Simulation summary

## MnGaAl$_{2}$ in I4/mmm, tetragonal
r2SCAN, harmonic results
frequency of the lowest-lying optic mode at the Brillouin-zone centre (r²SCAN, imaginary taken as negative): 167 cm-1
ω$_{max}$(Γ) (r2SCAN, no LO-TO splitting): 350 cm-1
r2SCAN minimum phonon frequency ω$_{min}$ over cell-doubling modes (< 0 if imaginary): 107 cm-1
r²SCAN minimum phonon frequency (negative if imaginary, otherwise set to 0): 0 cm-1
maximum phonon wavenumber at the r2SCAN level: 374 cm-1
average phonon frequency (r2SCAN): 210 cm-1